Task: estimate the PBEsol result for NbW (space group Cmmm, #65) (P = 3 GPa).
Answer: electronic DOS in a window of about ±0.2 eV centered on the Fermi energy 0.608 states/eV per atom

Q: What does PBEsol give for GeSi3 (space group P3m1, #156)?
A: The lowest optical phonon frequency at Γ (imaginary shown as negative) is 79.49 cm-1.

Q: What does PET-OMat-S (machine-learned potential) give for Co3Ni3Pt (space group R3m, #160)?
A: The G_VRH is 96.08 GPa, the VRH-averaged elastic modulus E is 249.7 GPa, the C11 is 375.6 GPa, the C12 is 147.7 GPa, the C13 is 113.6 GPa and the C33 is 366.7 GPa.

Task: estimate the rev-vdW-DF2 result for N8Nb4Ta3Zr (space group P3m1, #156) (-1% (0001) biaxial strain).
Answer: electronic DOS in a window of about ±0.4 eV centered on the Fermi energy 0.223 states/eV per atom